formula & symmetry & case & method & remark & result \\
\hline
(001) GaYF$_{6}$ surface & Fm$\bar{3}$m, no. 225 & 8.1 Å film & HSE & - & valence band maximum below the vacuum level 10.62 eV \\
TaBiBa$_{2}$O$_{6}$ & C2/m, no. 12 & niobium dopant on a bismuth site, 1 in 4 & r²SCAN & doubtful & maximum local spin moment 1.012 μB \\
Al$_{3}$Ga$_{4}$As$_{7}$ & P1, no. 1 & - & r²SCAN & - & unit cell dimension a 5.671 Å; cell length b 6.946 Å; lattice parameter c 8.968 Å \\
(110) IrFe$_{2}$ surface & C2/m, no. 12 & 5.3 Å film & r²SCAN & - & net spin moment 2.45 Bohr magnetons per atom \\
Zr3CoRh2Cu3Si6 & F222 & - & GGA-PBEsol & - & N(E) within ~0.4 eV of E$_{F}$ 0.542 states/eV per atom; mixing enthalpy with respect to I$\bar{4}$m2 ZrRhCuSi$_{2}$ and I$\bar{4}$m2 ZrCoCuSi$_{2}$ 2.785 meV per atom \\
TaSe4 & P4/mcc & - & HSE & - & N(E) within ~0.2 eV of E$_{F}$ 0.199 states/eV per atom \\
Co$_{2}$GdSi$_{2}$ & I4/mmm, no. 139 & - & HISS & - & N(E) within ~0.4 eV of E$_{F}$ 0.212 states/eV per atom; maximum local spin moment 7.136 μB \\
(100) Ti$_{5}$Ge surface & Cmmm, no. 65 & 3.9 Å film & r²SCAN & - & work function φ 3.73 eV \\
(110) antifluorite Rb$_{2}$O surface & - & 4.7 Å film & HSE & - & valence band maximum below the vacuum level 2.50 eV \\
In$_{4}$PAs$_{2}$Sb & I$\bar{4}$, no. 82 & neutral arsenic antisite on the antimony site, 32-atom cell, from the pure elements & GGA-PBEsol & - & defect formation energy -0.31 eV \\
(001) Pt$_{5}$Rh$_{2}$ surface & C2/m, no. 12 & 12.2 Å film & GGA-PBEsol & - & work function φ 5.37 eV \\
(11$\bar{2}$0) Cu$_{3}$Ag$_{5}$ surface & R3m, no. 160 & 5.6 Å film & GGA-PBEsol & - & N(E) within ~0.2 eV of E$_{F}$ 0.350 states/eV per atom \\